First-principles data

| crystal | symmetry | system | method | formation energy per atom [eV per atom] |
|---|---|---|---|---|
| KBiSe2 | R-3m | - | r2SCAN meta-GGA | -0.92 |
| trigonal NiGeTeO<sub>6</sub> | P312, no. 149 | - | r2SCAN+U | -1.43 |
| monoclinic ordered Ga<sub>0.75</sub>Al<sub>0.25</sub>OF | C2, no. 5 | - | optB86b-vdW | -2.57 |
| orthorhombic Ti<sub>3</sub>BO | Cmcm, no. 63 | - | r2SCAN meta-GGA | -1.53 |
| tetragonal Cd<sub>8</sub>Al<sub>11</sub>Sn<sub>8</sub>As<sub>27</sub> | I-4m2, no. 119 | - | r2SCAN+rVV10 | -0.31 |
| Ag25Bi3O18 | P-3 | - | r2SCAN meta-GGA | -0.35 |
| monoclinic RhPt<sub>3</sub>Sb<sub>4</sub> | P2/m, no. 10 | - | r2SCAN meta-GGA | -0.45 |
| monoclinic CuCo<sub>4</sub>Rh<sub>2</sub>Te<sub>12</sub> | C2/m, no. 12 | - | r2SCAN+rVV10 | -0.24 |
| orthorhombic BaCu<sub>2</sub>TiS<sub>4</sub> | Ama2, no. 40 | - | r2SCAN+rVV10 | -1.37 |
| HfTaSi | Pnma | - | r2SCAN meta-GGA | -0.74 |
| tetragonal Ag<sub>8</sub>PbMg<sub>16</sub>ZnGa<sub>6</sub>S<sub>32</sub> | P-42m, no. 111 | - | r2SCANh | -1.13 |
| Rb2NpO4 | I4/mmm | - | r2SCAN meta-GGA | -2.71 |
| Bi2In7Se12 | R-3m | no spin | r2SCAN+rVV10 | -0.56 |
| orthorhombic Na<sub>2</sub>Ni<sub>2</sub>Mo<sub>3</sub>O<sub>12</sub> | P2<sub>1</sub>2<sub>1</sub>2<sub>1</sub>, no. 19 | - | r2SCAN+U | -1.91 |
| cubic AcTcGe<sub>3</sub> | Pm-3n, no. 223 | - | r2SCAN meta-GGA | -0.42 |
| rhombohedral lutetium oxyfluoride | R-3m, no. 166 | - | r2SCAN meta-GGA | -4.12 |
| orthorhombic Re<sub>3</sub>B | Cmcm, no. 63 | - | r2SCAN meta-GGA | -0.23 |
| monoclinic Zn<sub>12</sub>ScZrTi<sub>4</sub>O<sub>7</sub>N<sub>11</sub> | Pc, no. 7 | - | HSE06 hybrid DFT | -1.22 |
| Tl2Ir2O7 | P3121 | - | r2SCAN meta-GGA | -0.90 |
| Pb4Os4O13 | F-43m | - | r2SCAN meta-GGA | -1.23 |
| orthorhombic K<sub>2</sub>MgTiO<sub>4</sub> | Pca2<sub>1</sub>, no. 29 | - | r2SCAN+rVV10 | -2.74 |
| orthorhombic CsK<sub>2</sub>VSe<sub>4</sub> | Pnma, no. 62 | - | r2SCAN+rVV10 | -1.29 |
| monoclinic LaBi<sub>5</sub>O<sub>9</sub> | Cm, no. 8 | - | r2SCAN+rVV10 | -1.70 |
| cubic Y<sub>3</sub>Au<sub>3</sub>Sb<sub>4</sub> | I-43d, no. 220 | - | r2SCAN meta-GGA | -0.93 |